First-principles data

rev-vdW-DF2 predicts that Ta(NH2)(HF)F2* → Ta(NH2)F2* + HF* on the N-terminated ε-TaN(10-11) surface (remark: a reactant or product has no intact minimum) has a Ta-F distance in the transition state (breaking bond) of 3.15 Å, a magnitude of the transition state's imaginary frequency (rigid slab) of 55 cm-1, a net Bader charge on the adsorbate in the transition state of -0.06 e and a zero-point correction to the forward barrier of 0.01 eV. rev-vdW-DF2 gives the elementary step TaF3* + * → TaF2* + F* on TaSi2(10-12) with Si termination a Ta-F distance in the transition state (breaking bond) of 3.58 Å, a magnitude of the transition state's imaginary frequency (rigid slab) of 75 cm-1, a net Bader charge on the adsorbate in the transition state of -0.24 e and a zero-point correction to the forward barrier of -0.03 eV.